{"compound": "diamond cubic silicon", "system": "complex formed by substitutional Te and a F interstitial defect, q = +1, C3v", "method": "RPBE at r²SCAN's lattice", "bond length r(F–Si) at the defect centre (64-site cell, one-point Brillouin-zone sampling) [Å]": 1.744}
{"compound": "low quartz (silicon dioxide)", "system": "complex formed by a substitutional F impurity at the O site and a Si-site vacancy, charge state +1, C1 symmetry", "method": "RPBE at r²SCAN's lattice", "remark": "further local modes may be missing", "bond length r(F–Si) at the defect centre (72-site cell, one-point Brillouin-zone sampling) [Å]": 1.589, "length of the defect's O-O bond from a single-k-point calculation in a supercell of 72 sites [Å]": 1.464}